First-principles data

BLYP predicts that neodymium aluminate (NdAlO$_{3}$) [No. 167] has an ε$_{inf}$ of 4.43.

r²SCAN+rVV10, corrected for spin-orbit coupling predicts that tetradymite-type Sb$_{2}$Te$_{2}$Se has a formation energy per atom of -0.2 eV per atom.